Rh2Si in Pnma, No. 62, structure type Co2Si, b < a < c, shear plane (010), shear direction [100], all other σij = 0; r2SCAN; distance between the Rh-Rh neighbours that the load stretches most (at 0% shear strain) 2.810 Å; distance between the Rh-Rh neighbours that the load stretches most (at 1.4% shear strain) 2.829 Å; distance between the Rh-Rh neighbours that the load stretches most (at 3.5% shear strain) 2.860 Å; distance between the Rh-Rh neighbours that the load stretches most (at 7% shear strain) 2.918 Å; distance between the Rh-Rh neighbours that the load stretches most (at 10.5% shear strain) 2.992 Å; distance between the Rh-Rh neighbours that the load stretches most (at 12.2% shear strain) 3.037 Å